Calculated properties

PBEsol gives SrAuP [I-4m2, no. 119] a C33 of 155.4 GPa, a C44 of 30.05 GPa, a VRH Poisson's ratio of 0.298, a longitudinal sound speed in the polycrystalline material of 3.963 km/s, an isotropic aggregate V_S of 2.124 km/s and a θ_D^el of 249.8 K.
PBEsol+DMFT gives an As substitutional on P (As_P) (5-fold site) in molybdenum diphosphide [Cmc2₁, no. 36] (12.5% As substitution) a largest local d moment surviving at long times in the paramagnet of 0.061 μB and a largest equal-time local magnetic moment of any d shell of 1.711 μB.
r²SCAN predicts that a neutral Mg monovacancy (V_Mg) in MgMnSi [P4/nmm, no. 129] (calculated in a cell of 24 atoms) has a density of electronic states g(E) within roughly 0.4 eV on either side of the Fermi level of 0.519 states/eV per atom, a spin polarization around the Fermi energy of -14.40 %, a total spin moment per cell of 20.15 μB and a largest local magnetic moment (spin contribution) of 2.775 μB.
r²SCAN+rVV10 gives Ge₂SbPTe₆ [Pm, no. 6] a density ρ of 6.186 g/cm^3, a ⟨d_NN⟩ of 2.816 angstrom, a lattice constant a of 6.922 angstrom, a b-axis length of 4.046 angstrom, a c of 10.20 angstrom and a conventional unit-cell parameter β of 90.37 °.